Calculated properties

According to CCSD(T)//ωB97X-D3(BJ), the splitting of a free GeF<sub>2</sub>Br<sub>2</sub> molecule into neutral GeF<sub>2</sub>Br and Br fragments (remark: not checked against measurements) has a BDE at 0 K of 3.32 eV. According to B2GP-PLYP-D3(BJ)//ωB97X-D3(BJ), the gas-phase dissociation Sn(CH2SiMe3)Cl3 → SnCl3 + CH2SiMe3 (remark: not checked against measurements) has a BDE at 0 K of 3.04 eV. At the ωB97M-V//ωB97X-D3(BJ) level, the gas-phase dissociation Ga(hfac) → Ga + hfac (hfac: hexafluoroacetylacetonato) (remark: not checked against measurements) shows a BDE at 0 K of 4.58 eV. At the CCSD(T)//ωB97X-D3(BJ) level, the loss of SiH<sub>3</sub> from Ge(SiH<sub>3</sub>)<sub>2</sub> to give Ge(SiH<sub>3</sub>) in the gas phase (remark: not checked against measurements) shows a BDE at 0 K of 2.48 eV. According to B2GP-PLYP-D3(BJ)//ωB97X-D3(BJ), the loss of C<sub>2</sub>H<sub>4</sub> from HfCl<sub>4</sub>(C<sub>2</sub>H<sub>4</sub>) to give HfCl<sub>4</sub> in the gas phase (remark: not checked against measurements) has a BDE at 0 K of 0.23 eV. According to ωB97M-V//ωB97X-D3(BJ), the gas-phase dissociation Nb(NtBu)Cl → NbCl + NtBu (remark: not checked against measurements) has a BDE at 0 K of 5.31 eV. At the B2GP-PLYP-D3(BJ)//ωB97X-D3(BJ) level, the gas-phase dissociation Co(EtCp)H → Co(EtCp) + H (remark: not checked against measurements) shows a BDE at 0 K of 2.66 eV. According to ωB97M-V//ωB97X-D3(BJ), the loss of NSi<sub>2</sub>H<sub>6</sub> from BCl<sub>2</sub>(NSi<sub>2</sub>H<sub>6</sub>) to give BCl<sub>2</sub> in the gas phase (remark: not checked against measurements) has a BDE at 0 K of 5.91 eV. At the ωB97M-V//ωB97X-D3(BJ) level, the gas-phase dissociation MoSF → MoF + S (remark: not checked against measurements) shows a BDE at 0 K of 4.44 eV. At the CCSD(T)//ωB97X-D3(BJ) level, the splitting of a free CuO<sub>2</sub> molecule into neutral CuO and O fragments (remark: not checked against measurements; a ground state's spin is unsure) shows a BDE at 0 K of 2.46 eV. At the PBE0-D3(BJ)//ωB97X-D3(BJ) level, the gas-phase dissociation GeCl3(OtBu) → GeCl3 + OtBu (remark: not checked against measurements) shows a BDE at 0 K of 3.49 eV. At the ωB97M-V//ωB97X-D3(BJ) level, the splitting of a free GeF<sub>3</sub>(NH<sub>2</sub>) molecule into neutral GeF<sub>2</sub>(NH<sub>2</sub>) and F fragments (remark: not checked against measurements) shows a BDE at 0 K of 5.31 eV. At the ωB97M-V//ωB97X-D3(BJ) level, the gas-phase dissociation ZrMeCl3 → ZrCl3 + CH3 (remark: not checked against measurements) shows a BDE at 0 K of 3.00 eV. At the ωB97M-V//ωB97X-D3(BJ) level, the gas-phase dissociation AlMeCl2 → AlMeCl + Cl (remark: not checked against measurements) shows a BDE at 0 K of 5.18 eV. According to r2SCAN-D4//ωB97X-D3(BJ), the gas-phase dissociation CH3CO → CO + CH3 (parent molecule: acetyl radical) (remark: not checked against measurements) has a BDE at 0 K of 0.66 eV. At the r2SCAN-D4//ωB97X-D3(BJ) level, the gas-phase dissociation Mo(MeCp)(CO)2(NO) → Mo(CO)2(NO) + MeCp (remark: not checked against measurements; the double hybrid and the other functionals disagree) shows a BDE at 0 K of 4.77 eV. According to r2SCAN-D4//ωB97X-D3(BJ), the splitting of a free RuF(OH) molecule into neutral Ru(OH) and F fragments (remark: not checked against measurements) has a BDE at 0 K of 5.30 eV. At the PBE0-D3(BJ)//ωB97X-D3(BJ) level, the gas-phase dissociation In(allyl)3 → In(allyl)2 + allyl (remark: not checked against measurements) shows a BDE at 0 K of 1.73 eV. At the r2SCAN-D4//ωB97X-D3(BJ) level, the gas-phase dissociation AlH2(nPr) → AlH(nPr) + H (remark: not checked against measurements) shows a BDE at 0 K of 3.41 eV. According to ωB97M-V//ωB97X-D3(BJ), the gas-phase dissociation InCl2(OPh) → InCl2 + OPh (remark: not checked against measurements) has a BDE at 0 K of 2.21 eV. At the B2GP-PLYP-D3(BJ)//ωB97X-D3(BJ) level, the gas-phase dissociation Hf(NMe2)(OH)2 → Hf(NMe2)(OH) + OH (remark: not checked against measurements) shows a BDE at 0 K of 5.48 eV. According to r2SCAN-D4//ωB97X-D3(BJ), the gas-phase dissociation BCl2(StBu) → BCl2 + StBu (remark: not checked against measurements) has a BDE at 0 K of 4.19 eV. According to PBE0-D3(BJ)//ωB97X-D3(BJ), the gas-phase dissociation SiMe3(NEtMe) → SiMe3 + NEtMe (remark: not checked against measurements) has a BDE at 0 K of 3.80 eV. At the ωB97M-V//ωB97X-D3(BJ) level, the gas-phase dissociation CF3OCF=CF2 → CF2CFO + CF3 (parent molecule: perfluoro(methyl vinyl ether)) (remark: not checked against measurements) shows a BDE at 0 K of 2.41 eV.